Relaxed structures from a DFT study of Ni on Ga's site at the Ga core of the 90° Shockley partial in GaAs (F-43m)

They can include metastable forms and reference structures, such as a clean host or a free molecule. Learned potentials proposed many of the starting structures, and made any amorphous part.

The defect in the dipole's cell (As288Ga287Ni, charge +1), relaxed in r2SCAN:
576
Lattice="19.6274 -19.6999 0.0151 21.968 19.6999 -0.0305 0 0 16.0337" pbc="T T T"
As 15.684 -13.531 0.008
Ga 18.006 -12.71 0.009
As 10.981 -10.259 0.021
As 17.97 -10.249 0.007
Ga 20.291 -9.435 0.005
As 20.322 -6.976 0.007
As 27.201 -6.987 0.001
Ga 22.64 -6.154 0.003
Ga 29.505 -6.197 0.02
Ga 8.612 -6.115 0.016
As 22.757 -3.693 0.001
As 29.562 -3.74 0.014
As 8.538 -3.649 0.019
Ga 3.834 -2.865 0.01
Ga 18.171 -2.87 -0.001
Ga 25.077 -2.863 -0.006
As 3.541 -0.406 0.024
As 35.452 2.826 0.001
As 7.651 2.904 0.003
As 21.125 2.869 -0.005
As 14.301 3.013 -0.006
Ga 16.614 3.74 0.002
Ga 23.461 3.708 -0.007
Ga 37.765 3.711 -0.016
As 30.6 6.101 0.03
As 16.694 6.178 0.008
As 23.576 6.163 -0.002
Ga 18.993 6.986 -0.001
Ga 25.909 6.976 0.001
Ga 32.939 6.952 -0.001
As 12.135 9.422 -0.008
As 19.02 9.435 0.003
As 25.949 9.439 -0.002
Ga 14.432 10.211 0.028
Ga 21.319 10.264 -0.006
Ga 28.277 10.261 0.009
As 21.288 12.721 -0.011
As 28.26 12.73 -0.006
Ga 16.692 13.467 -0.009
Ga 23.592 13.546 -0.014
As 23.493 16.004 -0.026
Ga 18.857 16.799 -0.023
Ga 8.027 0.462 0.084
Ga 30.585 3.616 0.085
As 14.407 12.649 0.07
Ga 31.874 -3.014 0.216
Ga 13.905 0.624 0.229
As 32.433 -0.624 0.725
Ga 11.542 0.64 1.52
As 34.73 -0.615 1.739
As 12.24 -3.594 1.875
As 28.782 -0.474 1.949
Ga 24.307 0.426 1.931
As 10.956 2.983 1.924
Ga 8.704 7.017 1.947
As 16.996 -16.816 2.004
Ga 19.302 -15.985 2.006
As 19.178 -13.533 2.008
As 26.047 -13.496 1.989
Ga 14.475 -12.745 2.014
Ga 21.483 -12.715 2.004
As 14.466 -10.261 2.007
As 21.442 -10.26 2.006
As 28.307 -10.253 1.99
Ga 30.615 -9.5 2.005
Ga 9.816 -9.401 2.029
Ga 16.801 -9.433 2.013
Ga 23.744 -9.436 2.003
As 30.606 -7.075 2.01
As 16.835 -6.963 2.017
As 23.768 -6.982 2.005
As 9.829 -6.909 2.018
Ga 19.173 -6.153 2.011
Ga 26.071 -6.172 2.001
Ga 12.178 -6.075 1.952
As 5.04 -3.669 2.025
As 19.293 -3.691 2.014
As 26.16 -3.715 1.999
Ga 35.109 -3.034 2.007
Ga 21.632 -2.861 2.001
Ga 28.465 -2.931 2.014
Ga 14.663 -2.839 1.986
As 21.945 -0.411 1.979
Ga 4.679 0.428 2.047
Ga 17.457 0.424 2.014
Ga 39.3 0.433 1.954
As 4.248 2.871 1.996
As 17.697 2.874 2.005
As 24.625 2.872 1.986
Ga 34.16 3.571 2.007
Ga 20.009 3.701 2.002
Ga 27.002 3.668 1.997
Ga 6.492 3.769 1.971
Ga 13.212 3.835 2.002
As 27.083 6.137 2
As 34.104 6.071 1.994
As 20.12 6.155 2.003
As 13.268 6.25 2.009
Ga 29.433 6.939 2.04
Ga 15.574 6.99 2.016
Ga 22.431 6.988 2.002
As 15.583 9.425 2.028
As 22.472 9.446 2
As 29.461 9.426 2.013
Ga 17.873 10.244 2.009
Ga 24.788 10.271 2
As 17.837 12.691 2.006
As 24.767 12.733 1.994
Ga 20.123 13.527 1.994
Ga 27.086 13.568 2
As 20.017 15.981 1.98
Ga 22.299 16.819 1.974
As 21.999 19.278 1.954
Ga 32.892 -6.299 2.116
Ga 7.361 -2.793 2.054
As 15.141 -0.412 2.069
As 31.708 2.77 2.137
As 32.856 -3.868 2.241
As 7.069 -0.335 2.177
Ga 31.029 0.397 2.452
As 11.795 -0.397 3.736
Ga 11.177 -2.792 3.931
As 38.101 -0.426 3.904
Ga 27.631 0.404 3.904
Ga 35.71 0.416 3.874
As 20.446 -16.825 4.013
Ga 22.734 -15.992 4.016
As 15.682 -13.541 4.014
As 22.621 -13.543 4.012
Ga 18.006 -12.718 4.012
Ga 24.909 -12.715 4.008
As 10.982 -10.27 4.026
As 17.972 -10.257 4.013
As 24.865 -10.271 4.009
Ga 27.159 -9.472 3.998
Ga 13.306 -9.398 4.008
Ga 20.292 -9.44 4.011
As 20.323 -6.981 4.012
As 27.157 -7.04 4.006
As 13.325 -6.91 3.991
Ga 29.466 -6.33 4.013
Ga 22.638 -6.156 4.009
Ga 15.679 -6.117 4.023
Ga 8.673 -6.017 4.027
As 29.458 -3.916 4.002
As 36.244 -3.764 4.03
As 22.749 -3.698 4.005
As 15.773 -3.647 4.035
As 8.696 -3.506 4.029
Ga 3.792 -2.88 4.013
Ga 18.152 -2.854 4.018
Ga 25.065 -2.876 4
As 3.459 -0.424 3.993
As 25.326 -0.422 3.975
Ga 1.141 0.422 3.981
Ga 20.842 0.422 4.014
As 28.141 2.827 4.025
As 14.289 2.883 3.977
As 21.14 2.871 4.002
As 35.426 2.857 3.993
As 7.571 3.006 3.992
Ga 16.584 3.695 4.013
Ga 23.476 3.702 3.995
Ga 37.766 3.7 3.974
Ga 9.843 3.834 3.958
As 16.681 6.146 4.017
As 23.589 6.163 4
As 9.843 6.256 3.95
Ga 32.941 6.938 4.007
Ga 12.136 7.03 4.011
Ga 18.981 6.966 4.009
Ga 25.921 6.985 4.001
As 19.012 9.417 4.008
As 12.13 9.455 4.013
As 25.967 9.454 4
Ga 14.441 10.201 4.04
Ga 21.31 10.252 4.005
Ga 28.299 10.293 4.009
As 21.276 12.708 3.999
As 28.307 12.778 3.998
Ga 16.693 13.486 4.018
Ga 23.577 13.532 3.994
As 23.464 15.986 3.982
Ga 18.861 16.82 3.977
As 18.482 -0.406 4.064
Ga 14.072 0.42 4.091
Ga 30.567 3.608 4.132
As 30.594 6.094 4.072
As 14.426 12.629 4.08
Ga 31.668 -3.041 4.244
Ga 8.073 0.619 4.264
As 31.148 -0.637 4.772
Ga 10.293 0.618 5.327
As 28.842 -0.622 5.762
As 34.788 -0.478 5.923
Ga 39.267 0.421 5.925
As 10.941 2.932 5.912
As 16.969 -16.824 6.015
Ga 19.282 -15.996 6.018
As 19.166 -13.541 6.021
As 26.044 -13.5 6.025
Ga 14.512 -12.703 6.02
Ga 21.474 -12.723 6.02
As 21.433 -10.267 6.019
As 14.485 -10.234 6.012
As 28.306 -10.245 6.004
Ga 30.609 -9.474 6.032
Ga 9.816 -9.405 6.029
Ga 16.817 -9.423 6.018
Ga 23.735 -9.446 6.015
As 16.849 -6.961 6.017
As 23.754 -6.995 6.016
As 30.604 -7.046 6.04
As 9.828 -6.914 6.027
Ga 26.058 -6.203 6.014
Ga 12.173 -6.067 6.014
Ga 19.183 -6.15 6.017
As 26.122 -3.756 6.013
As 5.001 -3.707 6.01
As 19.302 -3.692 6.016
As 12.229 -3.58 6.018
Ga 28.422 -3.026 5.987
Ga 21.639 -2.863 6.013
Ga 35.085 -2.942 6.017
Ga 7.304 -2.82 6.008
As 21.945 -0.414 6.023
Ga 4.472 0.414 6.035
Ga 24.276 0.437 6
As 4.233 2.876 6.007
As 17.693 2.866 6.018
As 24.605 2.881 6.01
Ga 13.228 3.73 5.985
Ga 20.01 3.69 6.008
Ga 26.966 3.695 6.002
Ga 34.241 3.688 6.036
Ga 6.49 3.762 6.016
As 20.12 6.148 6.011
As 34.158 6.149 6.01
As 13.256 6.175 5.995
As 27.071 6.156 6.014
Ga 8.701 7.022 5.968
Ga 15.555 6.967 6.022
Ga 22.432 6.976 6.005
Ga 29.417 6.966 6.048
As 15.576 9.407 6.041
As 22.468 9.434 6.006
As 29.455 9.442 6.021
Ga 17.871 10.225 6.013
Ga 24.783 10.254 6.004
As 17.843 12.67 6.01
As 24.752 12.713 5.997
Ga 20.121 13.531 6.001
Ga 27.067 13.539 5.994
As 20.013 15.989 5.987
Ga 22.295 16.826 5.985
As 21.996 19.287 5.958
Ga 32.901 -6.286 6.093
Ga 14.636 -2.79 6.063
As 6.747 -0.408 6.056
Ga 17.322 0.422 6.082
As 32.871 -3.852 6.172
As 14.94 -0.34 6.218
As 31.911 2.824 6.151
Ga 32.557 0.442 6.456
As 10.164 -0.408 7.584
Ga 10.812 -2.784 7.915
As 25.487 -0.42 7.939
Ga 27.885 0.418 7.897
Ga 35.942 0.39 7.881
Ga 9.862 3.795 7.915
As 20.443 -16.826 8.026
Ga 22.733 -15.996 8.026
As 15.685 -13.532 8.028
As 22.63 -13.54 8.026
Ga 18.006 -12.71 8.028
Ga 24.913 -12.687 8.025
As 10.981 -10.26 8.036
As 17.971 -10.249 8.027
As 24.882 -10.242 8.022
Ga 13.311 -9.414 8.022
Ga 20.291 -9.434 8.024
Ga 27.183 -9.435 8.013
As 20.322 -6.974 8.025
As 27.201 -6.987 8.02
As 13.347 -6.935 8.006
Ga 22.639 -6.152 8.022
Ga 29.505 -6.197 8.037
Ga 8.594 -6.131 8.029
Ga 15.696 -6.137 8.026
As 36.235 -3.791 8.005
As 8.506 -3.674 8.022
As 15.812 -3.677 8.03
As 22.755 -3.691 8.02
As 29.562 -3.74 8.03
Ga 3.814 -2.871 8.024
Ga 18.172 -2.867 8.028
Ga 25.076 -2.863 8.012
As 38.243 -0.434 7.965
Ga 1.126 0.416 8.036
Ga 7.895 0.391 8.033
Ga 20.816 0.421 8.02
As 35.453 2.825 8.02
As 7.634 2.871 7.98
As 21.125 2.868 8.021
As 28.178 2.856 7.983
As 14.358 3.001 8.011
Ga 23.459 3.705 8.015
Ga 37.765 3.71 8.004
Ga 16.638 3.756 8.02
As 30.6 6.101 8.046
As 9.838 6.222 7.959
As 16.708 6.189 8.024
As 23.574 6.16 8.017
Ga 12.136 6.994 7.993
Ga 19.002 6.993 8.016
Ga 25.906 6.971 8.019
Ga 32.94 6.951 8.015
As 12.133 9.422 8.005
As 19.023 9.439 8.02
As 25.944 9.432 8.015
Ga 14.431 10.212 8.044
Ga 21.32 10.265 8.011
Ga 28.27 10.252 8.026
As 21.283 12.72 8.006
As 28.246 12.716 8.007
Ga 16.692 13.468 8.008
Ga 23.586 13.541 8.002
As 23.478 15.998 7.991
Ga 18.858 16.8 7.996
As 3.475 -0.417 8.088
As 18.482 -0.42 8.052
Ga 30.584 3.616 8.101
As 14.407 12.65 8.086
Ga 31.875 -3.014 8.232
Ga 13.858 0.624 8.273
As 32.435 -0.624 8.74
Ga 11.587 0.646 9.22
As 34.731 -0.616 9.756
As 12.208 -3.536 9.901
As 10.974 2.961 9.887
As 16.994 -16.816 10.028
Ga 19.299 -15.985 10.032
As 19.177 -13.533 10.03
As 26.06 -13.526 10.012
Ga 14.473 -12.746 10.033
Ga 21.482 -12.715 10.027
As 14.466 -10.263 10.029
As 21.442 -10.26 10.025
As 28.309 -10.261 10.011
Ga 30.616 -9.503 10.02
Ga 9.817 -9.402 10.043
Ga 16.801 -9.434 10.033
Ga 23.744 -9.435 10.026
As 30.606 -7.077 10.026
As 16.837 -6.965 10.039
As 23.768 -6.982 10.024
As 9.828 -6.911 10.027
Ga 19.175 -6.154 10.032
Ga 26.072 -6.172 10.021
Ga 12.166 -6.035 9.976
As 5.027 -3.679 10.033
As 19.296 -3.693 10.038
As 26.162 -3.716 10.016
Ga 35.11 -3.035 10.025
Ga 21.634 -2.861 10.022
Ga 28.466 -2.931 10.03
Ga 14.648 -2.802 10.01
As 28.783 -0.474 9.964
As 21.953 -0.412 10.007
Ga 24.311 0.426 9.953
Ga 39.293 0.432 9.99
As 4.261 2.869 10.014
As 17.688 2.866 10.032
As 24.625 2.872 10.007
Ga 34.159 3.571 10.024
Ga 6.524 3.728 9.972
Ga 19.999 3.695 10.027
Ga 27.002 3.668 10.015
Ga 13.211 3.844 9.974
As 27.083 6.136 10.018
As 34.103 6.071 10.011
As 20.117 6.151 10.023
As 13.269 6.257 10.016
Ga 8.711 7.006 9.972
Ga 15.574 6.995 10.026
Ga 22.427 6.984 10.021
As 15.583 9.428 10.043
As 22.468 9.442 10.018
As 29.461 9.424 10.03
Ga 17.874 10.245 10.025
Ga 24.784 10.266 10.017
As 17.837 12.692 10.024
As 24.761 12.728 10.009
Ga 20.123 13.526 10.013
Ga 27.08 13.558 10.012
As 20.016 15.98 10
Ga 22.298 16.817 9.997
As 21.988 19.275 10.006
Ga 32.892 -6.3 10.134
Ga 7.347 -2.819 10.061
As 15.083 -0.382 10.133
Ga 4.676 0.426 10.079
Ga 17.407 0.415 10.081
Ga 29.433 6.938 10.057
As 7.081 -0.358 10.193
As 31.708 2.771 10.154
As 32.856 -3.869 10.258
Ga 31.031 0.397 10.467
As 11.38 -0.251 11.578
Ga 11.083 -2.712 11.941
As 38.089 -0.429 11.929
Ga 27.637 0.405 11.92
Ga 35.702 0.416 11.895
As 20.462 -16.824 12.033
Ga 22.754 -15.994 12.033
As 15.68 -13.543 12.031
As 22.629 -13.545 12.03
Ga 18.004 -12.718 12.031
Ga 24.921 -12.727 12.024
As 10.98 -10.267 12.042
As 17.972 -10.259 12.031
As 24.871 -10.28 12.025
Ga 27.163 -9.477 12.017
Ga 13.301 -9.389 12.023
Ga 20.292 -9.442 12.029
As 20.326 -6.984 12.029
As 27.158 -7.043 12.024
As 13.319 -6.897 12.002
Ga 29.467 -6.332 12.03
Ga 22.639 -6.155 12.026
Ga 15.676 -6.11 12.039
Ga 8.663 -6.048 12.036
As 29.458 -3.917 12.019
As 36.243 -3.765 12.048
As 22.753 -3.699 12.023
As 8.669 -3.552 12.032
As 15.762 -3.643 12.048
Ga 3.808 -2.883 12.034
Ga 18.144 -2.855 12.038
Ga 25.068 -2.876 12.017
As 3.502 -0.425 12.041
As 25.335 -0.422 11.992
Ga 1.167 0.424 12.017
Ga 20.844 0.421 12.04
As 28.143 2.827 12.042
As 14.236 2.899 11.985
As 21.136 2.869 12.025
As 35.423 2.857 12.012
As 7.657 2.971 11.993
Ga 16.551 3.687 12.024
Ga 23.473 3.701 12.015
Ga 37.763 3.699 11.994
Ga 9.925 3.795 11.957
As 16.667 6.141 12.031
As 9.863 6.228 11.967
As 23.586 6.161 12.019
Ga 32.94 6.939 12.024
Ga 12.141 7.031 12.023
Ga 18.971 6.962 12.024
Ga 25.919 6.982 12.019
As 19.009 9.414 12.025
As 12.132 9.454 12.028
As 25.963 9.45 12.017
Ga 21.308 10.251 12.022
Ga 28.294 10.286 12.025
As 21.278 12.708 12.017
As 28.298 12.767 12.012
Ga 16.693 13.484 12.036
Ga 23.581 13.533 12.012
As 23.474 15.988 12.002
Ga 18.86 16.819 11.996
As 18.485 -0.41 12.092
Ga 13.807 0.462 12.07
Ga 30.568 3.609 12.149
As 30.594 6.095 12.089
Ga 14.442 10.2 12.057
As 14.426 12.628 12.097
Ga 8.288 0.602 12.189
Ga 31.668 -3.042 12.261
As 31.149 -0.638 12.788
Ni 10.42 0.512 13.489
As 28.844 -0.622 13.779
As 34.781 -0.48 13.941
Ga 39.267 0.422 13.941
As 10.898 2.795 13.929
As 16.973 -16.823 14.03
Ga 19.288 -15.996 14.032
As 19.168 -13.541 14.037
As 26.067 -13.52 14.031
Ga 14.51 -12.703 14.035
Ga 21.476 -12.724 14.034
As 21.434 -10.268 14.035
As 28.314 -10.257 14.02
As 14.484 -10.234 14.022
Ga 30.612 -9.477 14.049
Ga 9.817 -9.405 14.048
Ga 16.816 -9.424 14.033
Ga 23.736 -9.446 14.026
As 16.85 -6.963 14.028
As 23.755 -6.996 14.031
As 9.826 -6.914 14.043
Ga 19.184 -6.154 14.032
Ga 26.059 -6.203 14.029
Ga 12.162 -6.046 14.016
As 26.123 -3.756 14.029
As 5.03 -3.689 14.032
As 19.304 -3.698 14.028
As 12.194 -3.549 14.005
Ga 28.423 -3.027 14.004
Ga 21.642 -2.866 14.028
Ga 35.083 -2.943 14.034
Ga 7.352 -2.835 14.026
As 21.962 -0.418 14.035
Ga 4.626 0.428 14.028
Ga 24.287 0.437 14.015
As 4.276 2.876 14.017
As 17.666 2.865 14.029
As 24.609 2.881 14.026
Ga 6.545 3.734 14.024
Ga 13.145 3.712 13.991
Ga 19.994 3.689 14.024
Ga 26.969 3.696 14.019
As 20.113 6.147 14.027
As 13.238 6.162 14.016
As 27.072 6.157 14.03
As 34.156 6.15 14.027
Ga 8.722 7.006 13.981
Ga 15.54 6.954 14.037
Ga 22.428 6.977 14.022
As 22.469 9.436 14.024
As 29.455 9.444 14.038
Ga 17.866 10.219 14.029
Ga 24.787 10.26 14.022
As 17.842 12.666 14.027
As 24.763 12.722 14.015
Ga 20.121 13.529 14.018
Ga 27.082 13.55 14.014
As 20.017 15.988 14.004
Ga 22.302 16.824 14.003
As 21.999 19.284 13.974
As 30.605 -7.049 14.057
Ga 32.901 -6.287 14.111
Ga 14.601 -2.791 14.063
As 6.992 -0.382 14.067
Ga 17.27 0.426 14.068
Ga 34.239 3.688 14.054
Ga 29.417 6.967 14.066
As 15.57 9.397 14.058
As 32.869 -3.854 14.19
As 14.836 -0.33 14.161
As 31.91 2.824 14.168
Ga 32.553 0.443 14.474
As 10.368 -0.34 15.702
Ga 27.888 0.418 15.915
Ga 35.938 0.391 15.895
Ga 9.901 3.78 15.916
As 20.456 -16.825 16.033
Ga 22.748 -15.998 16.034
As 22.635 -13.542 16.034
Ga 24.918 -12.687 16.022
As 24.884 -10.241 16.029
Ga 13.311 -9.416 16.029
Ga 27.185 -9.435 16.022
As 13.345 -6.938 16.001
Ga 15.694 -6.139 16.032
As 36.234 -3.792 16.021
As 15.808 -3.678 16.022
Ga 10.857 -2.765 15.962
As 18.482 -0.422 16.02
As 25.491 -0.421 15.956
As 38.237 -0.436 15.975
Ga 1.168 0.42 16.022
Ga 20.82 0.423 16.013
As 28.18 2.855 16
As 9.848 6.211 15.984
Ga 12.137 6.995 16.015
